ReSiN3 (P-3m1, No. 164) was studied in r2SCAN+rVV10, where its formation enthalpy equals -0.6 eV/atom. Within r2SCAN, ZrGaSn (I4/mmm) is found to have a formation enthalpy of -0.4 eV/atom. SrCdOS (P63mc) was studied in r2SCAN, where its formation enthalpy equals -1.9 eV/atom. Within LDA, Nb4TiSb4 (I4/m, No. 87) is found to have a formation enthalpy of -0.3 eV/atom.